Task: estimate the r2SCAN meta-GGA result for a Co_{Ti} center in geikielite (MgTiO3) (1 in 8).
Answer: theoretical energy separation between the highest filled and lowest empty states 1.020 eV

Task: estimate the DFT (PBEsol) result for an Ir_{i} (q = 0) center in YIr6Ge3Si (space group P-6m2) (33-atom cell, from the pure elements).
Answer: defect formation enthalpy ΔHf 4.05 eV